First-principles data

* Cu (Fm-3m), Co on Cu's site at the top of the slip by 1/6[11-2] on (111): PBEsol on r²SCAN geometries (remark: not checked against measurements) segregation energy at the site closest to the fault plane (negative = bound) 0.045 eV, segregation energy at the lowest-energy site near the fault (negative = bound) -0.006 eV
* amorphous InGaO_x (In/Ga = 1/5), In atom (neighbours O at 2.07, 2.12, 2.13, 2.14, 2.26 and 2.64 Å; nearest metal Ga at 3.03 Å; 2.43 Å from the defect) at interstitial H (charge +1; as a hydroxyl; nearest metals In at 2.4 Å, Ga at 2.5 Å, In at 2.6 Å, Ga at 3.0 Å and Ga at 3.4 Å): r2SCAN (remark: not checked against measurements; a learned potential made the glass; without the cell's charged background, about 0.2 eV higher per unit of positive charge; with the core hole its sign may differ) initial-state indium 1s core-electron binding energy minus its mean value in the film without defects 0.04 eV, initial-state contribution to the In 1s binding energy shift, referenced to the same atom with no defect present 0.31 eV
* gas-phase dissociative ionization e⁻ + Ta(NtBu)(NEt2)2 → Ta(NtBu)(NEt2) + NEt2⁺ (rearranged) + 2 e⁻: r²SCAN-D4//ωB97X-D3(BJ) (remark: not checked against measurements) thermochemical threshold E_th(0 K) 9.18 eV
* wurtzite GaN (P63mc), W on Ga's site, charge +3, atom: W with 4 N at 1.88 Å, part of the defect: PBEsol ΔSCF on r²SCAN geometries (remark: such values missed their lab check, which had only other elements; the reference defect: metastable, as the same atoms form a lower defect) W 4f BE shift referenced to the W_i defect with charge 0 4.99 eV
* amorphous InZnO_x (In/Zn = 1/2), Zn atom (bonded to 4 O; 3.94 Å from the defect) (the higher in shift of 2 such) at an O vacancy holding two H (charge +2; as one H on metal and a hydroxyl; the missing O was bonded to 2 In and 2 Zn; nearest metals Zn at 2.0 Å, In at 2.1 Å, In at 2.6 Å, Zn at 3.0 Å and Zn at 3.0 Å): r2SCAN (remark: not checked against measurements; a learned potential made the glass; without the cell's charged background, about 0.2 eV higher per unit of positive charge; with the core hole its sign may differ) initial-state zinc 1s core-electron binding energy minus its mean value in the film without defects 0.35 eV, initial-state contribution to the Zn 1s binding energy shift, referenced to the same atom with no defect present 0.00 eV
* the reactant complex of the gas-phase insertion HfCl4 + SiF2 → Hf(SiClF2)Cl3, singlet: ωB97X-D3(BJ) hafnium–chlorine distance for the bond that the reaction cleaves 2.46 angstrom, Hf-Cl Mayer bond order (bond broken by the reaction) 0.72, Hf–Si distance (bond formed in the reaction) 3.41 angstrom, Hf-Si Mayer bond order (bond formed by the reaction) 0.04, Si–Cl distance (bond formed in the reaction) 2.51 angstrom, Si-Cl Mayer bond order (bond formed by the reaction) 0.47
* substitutional N_O defect at the (100) 180° domain wall of Pca2_1 HfO2, same tetragonal distortion in both domains, no polar-layer offset, q = -1, defect at nonpolar parent coordinates (0.25, 0.25, 0.25), 4-coordinate O site, 51 Å² of DW per defect, DW motion without O leaving its cation tetrahedron: PBEsol on r²SCAN+rVV10 geometries (remark: not checked against measurements; the fixed cell favours places midway through a step; depends on the cell's width; uncorrected for its images' field, which can attract the wall) migration barrier for the domain-wall step through the defect, easier direction 0.363 eV, energy barrier for the domain wall to step through the defect in the harder direction 0.373 eV, overall barrier to wall passage through the defect, lower-barrier direction 0.410 eV, highest overall energy barrier for domain-wall motion past the defect in the harder direction 0.452 eV
* detachment of CH3NCH2 from surface-bound W(CH3NCH2), with both CH3NCH2 and W staying adsorbed, on W(110): harmonic transition-state theory on r²SCAN+rVV10//rev-vdW-DF2 (remark: the same calculation in rev-vdW-DF2 missed its lab check on barriers) log10 k_fwd (s⁻¹) at 200 °C 6.6, log10 k_fwd (s⁻¹) at 300 °C 7.8, log10 k_fwd (s⁻¹) at 400 °C 8.6, log10 k_b (s⁻¹ per site, unit coverages) at 300 °C 4.3
* Si(100)-(2×1), with one H on each dimer atom, surface Si atom (bonded to 3 Si, and to C of the adsorbate; 0.1 Å below the adsorbate-free surface's top heavy atom) beside reacted CF2 (turned into CHF2 (with H from the slab, on Si)), coverage 0.85 per nm²: r²SCAN+rVV10 (remark: other products may be lower) shortest Si–Si bond 2.35 angstrom, upper end of the Si–Si bond-length range 2.40 angstrom, Si–C(ads) bond length 1.93 angstrom
* amorphous InZnO_x (In/Zn = 1/3), O atom (bonded to 1 In and 3 Zn; 3.20 Å from the defect) at interstitial H (charge -1; as a hydroxyl; nearest metals Zn at 2.2 Å, In at 2.4 Å, Zn at 2.5 Å, In at 2.6 Å and Zn at 2.6 Å): LAK on r²SCAN geometries (remark: such values missed their lab check; a learned potential made the glass; it may ionize in a larger cell; metals trap two of the electrons, and in HSE06 such forms are almost never as stable as charge +1; includes a lasting rearrangement of the glass) ¹⁷O NMR quadrupolar coupling parameter C_Q 1.57 MHz
* elementary step CCCC_ad → 2 C2_ad on Si-terminated NiSi2(111): harmonic transition-state theory on RPBE//rev-vdW-DF2 (remark: the surface itself rearranges) log10 k_fwd (s⁻¹) at 200 °C 5.6, log10 k_fwd (s⁻¹) at 300 °C 7.0, log10 k_fwd (s⁻¹) at 400 °C 8.0, log10 k_b (s⁻¹ per site, unit coverages) at 300 °C 8.1
* gaseous BCl2, name: boron dichloride: binary-encounter-Bethe (BEB) theory on Hartree-Fock orbitals with an ωB97M-V threshold (remark: not checked against measurements) total electron ionization cross section at 70 eV 7.86 Å², total electron ionization cross section at 100 eV 7.55 Å², total electron ionization cross section at 200 eV 5.84 Å², total electron ionization cross section at 500 eV 3.35 Å², total electron ionization cross section at 1000 eV 2.01 Å²
* low-density amorphous InGaZnO4 (5.24 g/cm³), Zn atom (with a share of the trapped electrons; neighbours O at 1.97, 2.09 and 2.11 Å; nearest metal Ga at 2.49 Å; 1.76 Å from the defect) at an O vacancy (charge 0; the missing O was bonded to 1 In, 1 Ga and 1 Zn; nearest metals Ga at 1.4 Å, Zn at 1.8 Å, In at 2.2 Å, Zn at 3.0 Å and In at 3.5 Å): LAK on r²SCAN geometries (remark: such values missed their lab check; a learned potential made the glass) zinc-67 quadrupolar coupling C_Q 27.3 MHz, quadrupole asymmetry parameter η 0.72
* Ga vacancy in freestanding monolayer GaS: dielectric-dependent range-separated hybrid r²SCAN lowest-energy charge state for a mid-gap Fermi level -1 e, q_max (stable charge states) 1 e, most negative stable charge state -2 e
* interstitial Rh atom in amorphous hydrogenated silicon carbonitride, a-SiCN:H, containing 39 at.% H, defect charge 0, energetically preferred site of each cell, arithmetic mean over cells: r2SCAN (remark: this method missed its lab check; the glass is a bond-switching model) distance between Rh and the closest atom 1.76 angstrom
* HfCl4/a-HfO2, clean amorphous surface, intact molecule, surface coverage 0.84 nm^-2: r²SCAN+rVV10 (remark: not checked against measurements; partly dissociated, with a bond stretched by over 18%; one small patch, and a learned potential made the glass; at best metastable, as a reacted form is lower in r2SCAN+rVV10) adsorption energy (negative if bound) -3.71 eV
* FSG (SiOF) with 7 at.% F (modeled as Si36F8O68), reaction Si-O + HCl → Si-Cl + H-O of one molecule with one Si-O bond, a single typical 1.62 Å bond between the attacked Si (bound to 4 O) and the leaving O (bound to 2 Si, bond angle 142°): PBE0-D3(BJ) on r²SCAN+rVV10 geometries (remark: the same calculation in r2SCAN+rVV10 missed its lab check on reaction energies; the glass is a bond-switching model) reaction energy ΔE referenced to the isolated molecule and the bare glass, negative if favorable 1.03 eV
* Co substituting for Si at the coincidence interface of B20 CoSi(001) with Ta-terminated WC-type TaN(0001), 1 antisite/1.54 nm², 8:21 surface-cell match, twist angle 0°, strain in TaN of -0.5% and -1.5%: r2SCAN (remark: this method missed its lab check; an idealized interface, with no sites tried inside the TaN; the host has moments that may be an artifact; the interface was relaxed in a higher electronic state; the conductor would break within itself first) Rice–Wang ΔW per antisite atom segregated to the TaN fracture surface (negative if embrittling) 1.66 eV, change in the ideal work of separation per unit area, antisite on the TaN fracture surface 0.17 J/m^2
* Al(CH3)F2 adsorbed on Mo(110): r²SCAN+rVV10//rev-vdW-DF2 (remark: the same calculation in rev-vdW-DF2 missed its lab check on binding energies; some starts fell apart, so it may be short-lived) free energy of adsorption with harmonic vibrational contributions at 200 °C and 10 Pa -0.86 eV, free energy of adsorption with harmonic vibrational contributions at 300 °C and 10 Pa -0.60 eV, free energy of adsorption with harmonic vibrational contributions at 400 °C and 10 Pa -0.35 eV
* gas-phase dissociative electron attachment e⁻ + InCl(OMe) → InCl + OCH3⁻: B2GP-PLYP-D3(BJ)//ωB97X-D3(BJ) (remark: not checked against measurements) thermochemical threshold E_th(0 K) -0.50 eV
* reaction CuCl* + Al* → AlCl* + Cu* on Al-terminated θ-CuAl2(001) precovered with 15.7 Al per nm², 1.46 nm² of surface per periodic cell: harmonic transition-state theory on optB88-vdW//rev-vdW-DF2 (remark: the same calculation in rev-vdW-DF2 missed its lab check on clean surfaces' barriers; the surface itself rearranges; an adsorbed state may be short-lived; the barrier may be too low, as DFT didn't follow the whole path; only an estimate, as no saddle converged) log10 k_b (s⁻¹ per site, unit coverages) at 300 °C 4.2
* an antiparallel bilayer of PtS2 sliding from AbC AcB to AbC BaC stacking, at +4% biaxial strain, sites lettered from the bottom, anions in capitals: rev-vdW-DF2 (remark: the same calculation in r2SCAN+rVV10 missed its lab check; sensitive to the choice of valence shells) shear soliton width (Frenkel-Kontorova model) 3.01 nm
* pristine Ti(0001) surface, etch step CHF3(g) → CHF (on 3 Ti) + 2 F (each on 3 Ti) (CHF3 breaking its C-F bond), simulation cell with a 1.19 nm² cross-section parallel to the surface: rev-vdW-DF2//r²SCAN+rVV10 (remark: not checked against measurements; its electronic state is in doubt; r2SCAN+rVV10's magnetism here may be an artefact) intrinsic barrier from the adsorbed state 0.31 eV, saddle-point energy relative to the separated reactants 0.13 eV, activation barrier in the reverse direction 6.96 eV, E_a,overall (largest rise from any state to a later one) 0.31 eV
* aqueous cleavage of the Si-Si bond of SiH-Si across the dimer of a nine-atom cage cut from Si(100) and capped with H (a cluster model of silicon) by F⁻, 3 additional explicit H₂O, etchant at 1 mol L⁻¹, associative reaction path: LC-ωPBE-D3(BJ)/SMD//B3LYP-D4 (remark: this method missed its lab check; no saddle was found, so a constrained structure stands in for it) ΔG(TS2, Si–Si cleavage) vs. separated reactants at 25 °C 89.4 kJ/mol, Gibbs free energy of TS3 (Si-O bond formation) relative to the separated reactants at 25 °C 102.4 kJ/mol
* uncovered W(110) vs. NH2/NH-terminated amorphous Si3N4 (4.3 and 4.3 per nm² respectively), initial uptake of HfCl4 after the inhibitor N,N-dimethylaniline (100 Pa; a layer with a one-molecule gap in each cell wherever it stays), precursor pressure at the surface 10 Pa: transition-state theory on r²SCAN+rVV10 (no better than guessing on published processes) (remark: this method missed its lab check on sticking probabilities; first steps on ideal surfaces, not a film's selectivity; one patch of a glass that a learned potential made; the slab has a lower form; this approach missed its lab check on selectivity; uptake on Si3N4 may be too high; uptake on W(110) may be too high) log10 of the uptake rate ratio of W(110) to Si3N4 at 150 °C 0.0, log10 of the uptake rate ratio of W(110) to Si3N4 at 250 °C 0.0, log10 of the uptake rate ratio of W(110) to Si3N4 at 350 °C 0.0
* zinc-blende CdS (F-43m), Ge on Cd's site, with the pure elements as reservoirs: HSE06 (remark: not checked against measurements) formation energy with the Fermi level at midgap 1.11 eV, defect charge state q (E_F at midgap) 2 e, formation energy E_f of the defect with charge +2 for a Fermi level at the top of the valence band -1.00 eV, formation energy E_f of the defect with charge 0 for a Fermi level at the top of the valence band 2.00 eV
* cyclo[CH(SiCl2)CHCHCHCH] adsorbed on Si-terminated C54-TiSi2(111): rev-vdW-DF2 shortest interfacial Si–Ti bond, adsorbate Si to surface Ti 2.65 angstrom, nearest-neighbour distance from adsorbate Si to surface Si 2.87 angstrom, longest Cl-Si bond length in the adsorbate 2.16 angstrom, Si-C bond length of the adsorbed species 1.95 angstrom, longest C-C bond length in the adsorbate 1.48 angstrom
* isolated F⁰–Ar⁰ atom pair, lowest state found, E(AB) − E(A) − E(B): scalar-relativistic MP2 (remark: not checked against measurements) interaction energy at a separation of 0.8 Å 82.55 eV, interaction energy at a separation of 0.9 Å 49.08 eV, interaction energy at a separation of 1 Å 30.22 eV, interaction energy at a separation of 1.1 Å 19.43 eV, interaction energy at a separation of 1.2 Å 13.02 eV, interaction energy at a separation of 1.3 Å 8.909 eV
* bond-cleaving attack of HF, accompanied by AcOH, on the Si–N bond of the Si3N4 cluster model Si(OH)3-N(SiH3)2 in water, associative alternative to the most favorable pathway found, 1 M etchant as a preformed complex, 3 added explicit waters: r²SCAN-D4/SMD//B3LYP-D4 (remark: this method missed its lab check; ωB97M-V's Si-N barriers are far below those from measured etch rates) Gibbs free energy barrier at 25 °C (largest rise from the reactants or any preceding minimum) 60.5 kJ/mol
* additional copper atom in the amorphous La2O3 matrix, defect charge -1, energetically preferred site of each cell, arithmetic mean over cells: r2SCAN (remark: this method missed its lab check; a learned potential made the glass) distance between Cu and the closest atom 2.41 angstrom
* Ir adatom on bare RuAl(110): RPBE (remark: the same calculation in r2SCAN+rVV10 missed its lab check on barriers) surface migration energy by the hopping mechanism, easiest direction 0.632 eV
* the fifth intermediate in the aqueous cleavage of the Si-N bond of Si(NHSiH3)2F-NHSiH3 (a cluster model of silicon nitride) by water (helped by NH4⁺), 3 further explicit waters, etchant at 1 mol/L, associative path; at this point: adduct: ωB97M-V/SMD//B3LYP-D4 Si–N(leaving group) Wiberg bond index 0.44, central Si atomic charge (IAO) 1.78 e, IAO partial charge of the leaving nitrogen atom -0.94 e, Si–O Wiberg index for the newly created bond 0.67